First-principles data

Formula, Symmetry, System, Theory, Remark, Result
β-Ga2O3, "C2/m, No. 12", "Ge–O defect pair (Ge(Ga)–O(i)), charge 0, spin 1/2, on the Ga site with 4 O at a mean 1.84 Å, about C1 symmetry, nucleus: Ga with 4 O at 1.83 to 1.86 Å, 2.64 Å from the atom with the most spin", PBEsol on HSE06 geometries, this charge is never the stable one; the isotropic part lacks core polarization, ⁶⁹Ga isotropic hyperfine coupling -34.6 MHz; ⁶⁹Ga anisotropic hyperfine parameter b (A∥ = a + 2b) -0.54 MHz
ferroelectric orthorhombic HfO2, -, "C–Sc defect pair (CO–ScHf), charge +2, at a 3-fold site of O, C1 symmetry, local vibrational mode: the highest of 2", DFT (r2SCAN), "its lab check passed, but had no case like this", ¹²C→¹³C isotope shift of the harmonic frequency for the defect's C atom -28.3 cm^-1
pristine Nb(110) surface, -, "reaction WCl5 → WCl4* + Cl* (dissociative adsorption), cell cross-section 1.23 nm² parallel to the surface", RPBE//r2SCAN+rVV10, not checked against measurements; other bonds change too, product energy referenced to the separated reactants -5.75 eV
theta-Al2O3, -, "vacancy–H defect pair (V(Al)–H(i)), charge +1, spin 3/2, on the Al site with 4 O at a mean 1.77 Å, about Cs symmetry, nucleus: H with 1 O at 0.96 Å, part of the defect, 6.31 Å from the atom with the most spin", hybrid DFT (HSE06), -, ¹H A-tensor principal component of least magnitude -0.53 MHz; intermediate-magnitude principal value of the ¹H hyperfine tensor -1.23 MHz; strongest principal component of the ¹H hyperfine interaction 1.71 MHz
rutile GeO2, "P4_2/mnm, No. 136", "N–N defect pair (NO–NO), charge -1, spin 1/2, about C1 symmetry, nucleus: Ge with 5 O at 1.89 to 1.90 Å and 1 N at 1.92 Å, 1.92 Å from the atom with the most spin", PBEsol on HSE06 geometries, the isotropic part lacks core polarization, isotropic ⁷³Ge hyperfine constant 12.9 MHz; b(⁷³Ge) (hyperfine tensor with A∥ = a + 2b) 0.27 MHz
a bilayer of ZrSSe (S-Zr-Se from the bottom) on SnSe2 in AbC CbA stacking, -, "sites lettered from the bottom, anions in capitals, strained to a common lattice", HSE06-D3(BJ) on r2SCAN+rVV10 geometries, "not checked against measurements; sensitive to the layer spacing, which this method didn't relax", energy measured from that of the AbC AcB stacking sequence 104.00 meV per unit cell
a-InGaZnO (In:Ga:Zn = 1:3:2), -, "Ga atom (with a share of the trapped electrons; neighbours O at 1.89, 1.89 and 1.91 Å; nearest metal Ga at 2.38 Å; 1.74 Å from the defect) at an O vacancy holding one H (charge -1; as H on metal; the missing O was bonded to 2 Ga and 1 Zn; nearest metals Ga at 1.5 Å, Ga at 1.7 Å, Zn at 2.3 Å, Ga at 3.2 Å and Ga at 3.3 Å)", DFT (r2SCAN), "a learned potential made the glass; metals trap two of the electrons, and in HSE06 such forms are almost never as stable as charge +1", increase in s-electron count within the atomic sphere relative to the same atom without the defect 0.12
zinc-blende SiGe, F-43m, "P on Ge's site next to interstitial O, an ordered alloy, charge 0, spin 1/2, about Cs symmetry, nucleus: Si with 4 Ge at 2.40 to 2.41 Å, 5.94 Å from the atom with the most spin, mean of 2 alike", r2SCAN on HSE06 geometries, this charge is never the stable one; probably depends on the cell's size; sensitive to the k-mesh; the isotropic part lacks core polarization, isotropic part of the ²⁹Si hyperfine tensor -21.7 MHz; anisotropic HF interaction constant b for ²⁹Si (defined by A∥ = a + 2b) -1.06 MHz
bare Mo(110), -, "band of the antisymmetric C-H stretch of CH3 bonded to three Mo (the higher in wavenumber of 2 such; one mode per cell) at the reacting site before the step Me* + H* → CH4 (earlier: CH4 dissociates at a bond to H), 1.1 nm² cell", DFT-PBEsol, not checked against measurements, per-cell infrared absorption intensity for light polarized normal to the surface 0.2 km/mol
atomic H adsorbed on Al-terminated θ-CuAl2(001) precovered with 2.2 dmap per nm², -, "1.83 nm² cell, dmap: 1-dimethylamino-2-propoxide", optB88-vdW//rev-vdW-DF2, the same calculation in rev-vdW-DF2 missed its lab check on clean surfaces; the surface itself rearranges, reaction energy of formation from gaseous H2 -0.37 eV
Si, P63/mmc, "hexagonal-diamond structure, in shear on (10-10) along [-12-10], other stresses relaxed", DFT (r2SCAN), -, d_min(Si–Si) at peak stress (neighbor pairs of the unstrained lattice) 2.3 angstrom; maximum Si-Si distance at maximum stress among pairs that are neighbors at zero strain 2.42 angstrom
the reaction SiH3SiH2* → SiH3* + SiH2* on Si-terminated Mo3Si(110) precovered with 5.9 O per nm², -, 1.35 nm² cell, RPBE//rev-vdW-DF2, "not checked against measurements; the layer rearranges into a higher form than its reference, and a lower one may exist; an adsorbate has partly split", ΔE of reaction with adsorbates at infinite separation -0.24 eV
near-interface N_O in an a-Al2O3/a-In3GaZn2O8 stack, -, "site in the amorphous In3GaZn2O8 film, 6.9 Å off interface 1, bonds to 1 gallium, 1 indium and 2 zinc", hybrid DFT (HSE06), one site in one model, "total spin magnetic moment (q = +2) 1 μB; nearest-neighbour distance of the N atom (N–O), q = +2 1.326 angstrom; IAO atomic charge of N for the defect in charge state +2 -0.66 e; largest Hirshfeld-projected spin on any one atom, an N atom, charge state +2 0.61 μB"
α-cristobalite SiO2(101) with 4.9 single silanols per nm², -, "reaction O-AlMeCl* + H2O2 → O-AlCl(OOH)* + CH4 (co-reactant's ligand exchange; following O-H* + AlMe2Cl → O-AlMeCl* + CH4; the grafted Al is bonded to one O and one OH of the surface), 1.63 nm² cell", transition-state theory on RPBE//r2SCAN+rVV10, r2SCAN+rVV10 missed its lab check on barriers, log10 of the pseudo-first-order rate constant (s⁻¹) for reaction of a free site with the gas at 1 Torr and 100 °C -6.6; log10 of the pseudo-first-order rate constant (s⁻¹) for reaction of a free site with the gas at 1 Torr and 200 °C -5.1; log10 of the pseudo-first-order rate constant (s⁻¹) for reaction of a free site with the gas at 1 Torr and 300 °C -4.1; log10 of the pseudo-first-order rate constant (s⁻¹) for reaction of a free site with the gas at 1 Torr and 400 °C -3.3; log10 of the rate constant (s⁻¹) for reaction from the adsorbed state at 100 °C 0.7; log10 of the rate constant (s⁻¹) for reaction from the adsorbed state at 200 °C 3.1
a-InGaZnO (In:Ga:Zn = 2:3:1), -, "O atom (neighbours Ga at 1.86 Å (which has 4 O), Ga at 1.91 Å (4 O), In at 2.13 Å (5 O)), quenched sample #7, defects: none, rearranged to lower energy, broadening: 1 eV, energy calibration: measured ZnO peak", LAK with a full core hole on r2SCAN geometries, not checked against measurements; a learned potential made the glass, O K-edge absorption cross section at the 1st of 2 peaks 1.29 Mb; O K-edge absorption cross section at the 2nd of 2 peaks 0.39 Mb
adsorbate-free W(110), -, "surface W atom (bonded to H and 10 W; 0.1 Å below the adsorbate-free surface's top heavy atom) beside the adsorbed product of the step Ta(NMe2)5 → Ta(NMe2)4* + NMe2*, surface coverage 0.88 nm⁻²", r2SCAN on r2SCAN+rVV10 geometries, the product may have lower forms, "Q_Bader of W (ground state) -0.02 e; final-state Bader charge of W, including the core-hole charge -0.60 e"
amorphous In-Zn-O with In:Zn = 2:1, -, "In atom (bonded to 6 O at 2.09 to 2.44 Å), quenched sample no. 8, free of defects", r2SCAN with semicore states, "such values missed their lab check, which had only other elements; a learned potential made the glass", ¹¹⁵In quadrupole coupling C_Q (eQV_zz/h) 292 MHz
hexagonal TiB2, "P6/mmm, No. 191", "Rh impurity, rich limits from the elemental reference phases or the onset of spontaneous vacancy formation, neglecting secondary compound phases", RPBE on r2SCAN geometries, not checked against measurements; may not be converged with the cell's size; this route is in doubt, "Ti-rich equilibrium activation enthalpy of interstitial diffusion, with its most stable site as the zero of energy 5.98 eV; B-rich equilibrium activation enthalpy of interstitial diffusion, with its most stable site as the zero of energy 8.84 eV"
"AlH(CH3)2 adsorbed on the CH2CHCH2-precovered (3.0 nm⁻²), Al/Rh-terminated RhAl(110) surface", -, 1.01 nm² of surface per periodic cell, RPBE//rev-vdW-DF2, the same calculation in rev-vdW-DF2 missed its lab check on clean surfaces; a bond is so stretched that an adsorbate may be little more than its pieces, "E_ads − E_ads(clean surface), positive if weaker 0.45 eV"
the reaction Al(C2H5)3Cl* → Al(C2H5)2Cl* + C2H5* on Al-terminated Ni2Al3(10-11), -, -, harmonic transition-state theory on r2SCAN+rVV10//rev-vdW-DF2, the same calculation in rev-vdW-DF2 missed its lab check on barriers, "log10(k_f/s⁻¹) at 200 °C 7.9; log10(k_f/s⁻¹) at 300 °C 8.8; log10(k_f/s⁻¹) at 400 °C 9.4; log10 k_b (s⁻¹ per site, unit coverages) at 300 °C 2.0"
a 4-atom Ni cluster on Pt(111), -, lowest heaped or upright form, r2SCAN+rVV10, -, shortest Ni-Ni bond length in the cluster 2.28 angstrom; shortest adsorbate–Pt(surface) distance 2.50 angstrom; cluster net charge from Bader analysis 1.08 e; net Hirshfeld spin moment of the cluster 4.6 μB; adhesion energy from a single-point free-cluster reference at the supported geometry (positive if bound) 9.20 eV
Mg-doped polar orthorhombic Hf0.5Zr0.5O2 (Pca2₁) with Mg on 6.25% of cation sites and charge-compensating vacancies on 3.12% of O sites, -, "(111) thin film, in-plane biaxial strain 0%, one Hf15Zr15Mg2O62 quasirandom supercell, homogeneous ferroelectric switching along the polar/spacer layer-exchange path", r2SCAN+rVV10, not checked against measurements, "polarization switching barrier 52.7 meV per formula unit; relative energy of the reversed state (initial state = 0, dopants not redistributed) 39.6 meV per formula unit; half the switched polarization along c 44.9 μC/cm²; out-of-plane spontaneous polarization 26.2 μC/cm²"
"Ge(111), with one H on each top Ge atom", -, "etch step (*Ge)GeH3 + HF(g) + H2O(g) → *GeH + GeH3F(g) + H2O(g) (HF breaking the last Ge-Ge back bond, with H2O as the proton's relay), 1.25 nm² cell", rev-vdW-DF2//r2SCAN+rVV10, r2SCAN+rVV10 missed its lab check on barriers, energy barrier from the adsorbed reactants to the transition state 1.42 eV; saddle-point energy relative to the separated-reactant asymptote 0.74 eV; ΔE‡_rev (adsorbed products → TS) 1.06 eV
a-InGaZnO (In:Ga:Zn = 2:1:1), -, "In atom (bonded to 7 O; 2.88 Å from the defect) at interstitial H (charge +1; as a hydroxyl; nearest metals Zn at 2.5 Å, In at 2.5 Å, Ga at 2.7 Å, In at 2.7 Å and In at 2.9 Å)", LAK on r2SCAN geometries, "such values missed their lab check, which had only other elements; a learned potential made the glass; includes a lasting rearrangement of the glass", ¹¹⁵In quadrupole coupling C_Q (eQV_zz/h) -166 MHz
amorphous SiOₓ with x = 1.5 (modelled as Si44O66), -, "reaction Si-Si + H2 → Si-H + H-Si of one molecule with one Si-Si bond, at one 2.36 Å bond picked for a low transition state and for a low product, with the attacked Si bonded to 2 O and 2 Si, and the leaving Si to 2 O and 2 Si at angles of 100°, 101° and 108° to the bond", PBE0-D3(BJ) on r2SCAN+rVV10 geometries, the glass is a bond-switching model, calculated band gap at Γ of the host cell before the molecule is added 4.58 eV; calculated E_g(Γ) of the cell in the reactant complex 4.67 eV; calculated product-state energy gap of the cell at the Gamma point 5.08 eV
interstitial-type H defect near the interface of an orthorhombic HfO2(100) layer on non-crystalline SiO2, -, "distance to interface 1 = 0.9 Å, in a-SiO2, CN(O) = 1 at q = +1, CN(Si) = 1 at q = -1", DFT (r2SCAN), one site in one model; the same calculation in HSE06 missed its lab check, ε(+1/-1) − E_VBM (orthorhombic HfO2) 3.13 eV
diffusion of Cl within the plane of the Σ3 (112)/[1-10] symmetric tilt GB of FCC Rh, -, -, DFT (r2SCAN), this method missed its lab check, energy of substitutional Cl relative to the lowest-energy Cl configuration there 0.00 eV; energy of the Cl–vacancy pair on the Rh lattice sites above the Cl ground-state configuration there 0.65 eV; relative stability of the Cl interstitial/interstitialcy (energy above the lowest-energy Cl state there) 0.97 eV
an O vacancy near the interface of SiO2 on Si0.5Ge0.5(001) strained to Si, -, "2.0 Å into the amorphous SiO2 from interface 1, total charge +1, reaction: among the atoms of Si-H-Si, a step that breaks Si-H and forms Si-Si and O-H", r2SCAN + transition-state theory with a kT/h prefactor, one path at one site in one model; a more direct path may be much lower; not checked against measurements, base-10 logarithm of the zero-point-corrected forward rate in s⁻¹ at 125 °C -20.3; base-10 logarithm of the zero-point-corrected forward rate in s⁻¹ at 400 °C -6.5
reaction 10 Ti(CH3)Cl3(g) + Si2Cl6(g) + 5 H2(g) → TiSi2(s) + 9 TiCl4(g) + 10 CH4(g), -, -, RPBE//rev-vdW-DF2, "this method missed its lab check, putting depositions too far uphill", "reaction energy from total electronic energies -11.34 eV; ΔG_rxn (200 °C, each gas at 1 bar) -11.06 eV; ΔG_rxn (300 °C, each gas at 1 bar) -11.18 eV; ΔG_rxn (400 °C, each gas at 1 bar) -11.27 eV"
"H3PO4-mediated cleavage of the Si(CH3)2-O Si-O bond in ring Si(CH3)2O(SiH2O)2 (low-k organosilicate cluster model), in water", -, "3 additional explicit water molecules, 1 M etchant, direct pathway without adduct formation", ωB97M-V/SMD//B3LYP-D4, this method missed its lab check, "free energy of activation ΔG_act (25 °C, max. rise from reactants or any prior minimum) 98.5 kJ/mol; log10 of the Eyring rate constant per bond (s⁻¹) at 25 °C and 1 M etchant -4.5; dilute-limit log k at 25 °C (k = second-order Eyring rate constant per bond in M⁻¹ s⁻¹) -4.5"
breaking of the germanium–germanium bond in GeH(GeH3)2-GeH3 (a molecular model of germanium) by the OH⁻ anion with the N(CH3)4⁺ cation in water, -, "microsolvated by 3 additional H2O, c(preassociated etchant) = 1 mol/L, direct path without an adduct", PBE0-D3(BJ)/SMD//B3LYP-D4, "this method missed its lab check; no saddle was found, so a constrained structure stands in for it", "relative Gibbs free energy of TS1 (Ge-O bond making, Ge-Ge bond breaking, 25 °C, separated reactants = 0) 95.1 kJ/mol"
freestanding (111)-oriented nonpolar Pbcn Hf0.5Zr0.5O2 thin film with a thickness of 8 cation layers, -, "bare slab with cations ordered in alternating Hf and Zr planes, Miller indices for a 4.9 × 5.7 × 5.2 Å cell", r2SCAN+rVV10, not checked against measurements; it may have no barrier to the lower form; only metastable, interlayer spacing between cation layers 1 and 2 (numbered from the surface with the higher vacuum level) 3.034 angstrom; interlayer spacing between cation layers 2 and 3 (numbered from the surface with the higher vacuum level) 3.047 angstrom; interlayer spacing between cation layers 3 and 4 (numbered from the surface with the higher vacuum level) 3.038 angstrom; interlayer spacing between cation layers 4 and 5 (numbered from the surface with the higher vacuum level) 3.039 angstrom; interlayer spacing between cation layers 5 and 6 (numbered from the surface with the higher vacuum level) 3.040 angstrom; interlayer spacing between cation layers 6 and 7 (numbered from the surface with the higher vacuum level) 3.039 angstrom